Computed values

formula  symmetry  case  functional  empty surface state depth below EC [eV]  isotropic part of the surface stress tensor (positive for tension) [N/m]
Bi2(SO4)3 (bismuth sulfate)  C2/c  (001) facet, Bi-terminated, with O beneath  r2SCAN meta-GGA  0.28  -0.5
Al2SbP  I-42d  (001) surface, ending in half a plane of Al over SbP  r2SCAN+rVV10  0.30  0.1
KOH·4H2O  P21/c  (010) surface, ending in H over H and O  r2SCAN+rVV10  0.13  0.3
BaHfN2(101) surface  P4/nmm  Ba-terminated, with N beneath  r2SCAN meta-GGA  0.21  2.1
Y2Co(SO4)2(TeO3)2(001) surface  P-1  terminated by half a plane of Co, with O beneath  r2SCAN+U  0.97  -0.1
Li3Ba2TaN4  C2/c  (001) surface, ending in Li over BaN  r2SCAN meta-GGA  0.85  0.2
double perovskite Ba2CaTeO6(111) surface  -  terminated by half a plane of Ca, with Ba beneath  r2SCAN meta-GGA  1.47  0.5
TlBi2Cl7(100) surface  P-1  Cl-terminated, with Tl and Cl beneath  r2SCAN+rVV10  0.29  0.0